Computed values

* amorphous In-Ga-Zn oxide (In:Ga:Zn = 1:4:1), Ga atom (bonded to 4 O at 1.81 to 1.89 Å), defect-free, quenched sample 6: LAK on r²SCAN geometries (remark: such values missed their lab check; a learned potential made the glass) quadrupole coupling C_Q of ⁷¹Ga -11.3 MHz
* Si(001)-2×1 slab with Ge as its top layer and no other adsorbates, reaction CH2* → CH* + H* (decomposition of an adsorbed fragment; the group's H moves to a surface Ge atom that is three or more bonds from its site) bridging neighbouring atoms of two dimers in one row (Ge and Ge), in-plane supercell area of 2.36 nm²: RPBE//r²SCAN+rVV10 (remark: not checked against measurements; a state with two lone dangling bonds may have a lower, spin-polarized form; the surface rearranged as it relaxed) reaction energy 1.69 eV
* amorphous SnO2, one triplet O2 molecule: r²SCAN+rVV10 (remark: not checked against measurements; a learned potential made the glass; the search can miss sites where the gas takes an electron or reacts) solution energy at the lowest site (from the free gas, negative if bound, median over 5 cells) 0.99 eV, solution energy at the lowest site with zero-point energy (from the free gas, negative if bound, median over 5 cells) 1.05 eV
* non-crystalline In-Zn oxide of metal composition In:Zn = 2:1, O atom (neighbours In at 2.13 Å (which has 4 O), In at 2.14 Å (5 O), In at 2.19 Å (6 O), In at 2.23 Å (6 O); 3.53 Å from the defect) at an O vacancy holding one H (charge 0; as H on metal; the missing O was bonded to 2 In and 1 Zn; nearest metals In at 2.1 Å, In at 2.2 Å, Zn at 2.8 Å, In at 3.5 Å and Zn at 3.7 Å): LAK on r²SCAN geometries (remark: not checked against measurements; a learned potential made the glass; it may ionize in a larger cell; this form is never the stable one in HSE06) isotropic ¹⁷O hyperfine coupling -55.0 MHz, principal ¹⁷O hyperfine value (smallest in size) -44.5 MHz, principal ¹⁷O hyperfine value (middle in size) -44.9 MHz, principal ¹⁷O hyperfine value (largest in size) -75.6 MHz
* clean GaP(110), neutral Zn atom on Ga's site, 1.25 nm² cell: RPBE//r²SCAN+rVV10 (remark: r2SCAN+rVV10 missed its lab check) segregation energy from the sixth atomic layer to the top atomic layer (negative if favourable) -0.12 eV, segregation energy from the sixth atomic layer to the second atomic layer (negative if favourable) 0.01 eV, segregation energy from the sixth atomic layer to the third atomic layer (negative if favourable) 0.00 eV, segregation energy from the sixth atomic layer to the fourth atomic layer (negative if favourable) 0.00 eV
* TaN(001)/monoclinic HfO<sub>2</sub>(001)/TaN(001), Hf atom (bonded to 1 H at 1.97 Å and 5 O at 1.99 to 2.26 Å; bonded to the added H; 3.2 Å into the monoclinic HfO2(001) from the electrode's outer plane) at interstitial H (1.8 Å into the monoclinic HfO2(001) from the electrode's outer plane) in a stack: LAK ΔSCF on r²SCAN geometries (remark: atoms' shifts narrowly missed their lab check; one small model of the interface; the stack has a lower, rebuilt form; a final state screened by an electron from the metal, up to 1 eV under the poorly screened one; the oxide's binding energies are probably too high) difference of the Hf 4f binding energy from that of gaseous HfF4 (the solid's counted from the Fermi level, and the gas's from the vacuum level) -7.89 eV
* an extra Ir atom in amorphous Y2Si2O7, charge -1, mean over cells' lowest sites: r²SCAN (remark: this method missed its lab check; a learned potential made the glass) distance from Ir to its nearest atom 2.03 Å
* α-quartz SiO<sub>2</sub> (space group P3<sub>2</sub>21), nearest-neighbor v<sub>O</sub>–S<sub>O</sub> pair, charge +1, spin 1/2, about C1 symmetry, nucleus: Si with 4 O at 1.58 to 1.81 Å, part of the defect, 4.5 Å from the atom with the most spin: r²SCAN on HSE06 geometries (remark: this charge is never the stable one) net spin on the atom (in its Voronoi cell) 0.001 electrons
* dissociation of adsorbed SiH<sub>3</sub>N(CH<sub>3</sub>)<sub>2</sub> into adsorbed SiH<sub>2</sub>N(CH<sub>3</sub>)<sub>2</sub> and H on the Mo-covered, Si-terminated Mo<sub>3</sub>Si(110) surface (17.7 Mo nm⁻²), in-plane cell area 1.35 nm²: harmonic transition-state theory on RPBE//rev-vdW-DF2 (remark: it may split as it lands; the saddle is mainly another motion than the bond's breaking; may be too fast, as any rise to the separated fragments isn't counted) log10 of the forward rate constant in s⁻¹ (200 °C) 8.8, log10 of the forward rate constant in s⁻¹ (300 °C) 9.5, log10 of the forward rate constant in s⁻¹ (400 °C) 10.0
* amorphous In-Ga-Zn oxide (In:Ga:Zn = 4:1:1), O atom (bonded to 3 In and 1 Zn; 2.68 Å from the defect) at an O vacancy holding one H (charge -1; as H on metal; the missing O was bonded to 3 In; nearest metals In at 2.0 Å, In at 2.1 Å, In at 2.3 Å, In at 3.1 Å and In at 3.3 Å): LAK on r²SCAN geometries (remark: such values missed their lab check; a learned potential made the glass; metals trap two of the electrons, and in HSE06 such forms are almost never as stable as charge +1; includes a lasting rearrangement of the glass) quadrupole coupling C_Q of ¹⁷O -1.92 MHz
* MgO (space group Fm-3m), S migration by the interstitial mechanism, path: the lowest for long-range travel within one plane, charge +2: r²SCAN (remark: not checked against measurements) migration barrier 0.34 eV
* non-crystalline Ga-Zn oxide of metal composition Ga:Zn = 1:5, Zn atom (bonded to 5 O; 3.39 Å from the defect) at interstitial H (charge -1; as H on metal; nearest metals Zn at 1.6 Å, Zn at 1.8 Å, Zn at 3.0 Å, Zn at 3.0 Å and Zn at 3.2 Å): r²SCAN (remark: not checked against measurements; a learned potential made the glass; usually not the lowest form at this charge; without the cell's charged background, about 0.2 eV higher per unit of positive charge; with the core hole its sign may differ) initial-state Zn 1s binding-energy shift (relative to its element's mean in the defect-free film) -0.44 eV, initial-state Zn 1s binding-energy shift (relative to the same atom without the defect) -0.25 eV